First-principles data

tetragonal Y$_{2}$ZnGa in P4/mmm by DFT (r2SCAN) → bare intraband plasma frequency ħω_p 4.14 eV, energy of the lowest-lying plasmon 13.31 eV, solar absorptivity of the opaque material 45 %, visible light transmission (VLT) through a 10 nm film 19 %, spectral extent of optical hyperbolicity 0.00 eV, interband ε$_{2}$ averaged over 800–2500 nm 14
tetragonal BaMoO$_{4}$ in I4$_{1}$/amd by DFT (r2SCAN) → DOS effective mass m$_{d}$* of the conduction band 1.1 m_0, conduction band effective density of states N$_{c}$ at 300 K 3.1e+19 cm⁻³, gap to the next-higher conduction band 0.63 eV, effective mass of a hole (m*$_{h}$) 4.0 m_0, hole DOS effective mass 13 m_0, valence band effective density of states N$_{v}$ at 300 K 1.2e+21 cm⁻³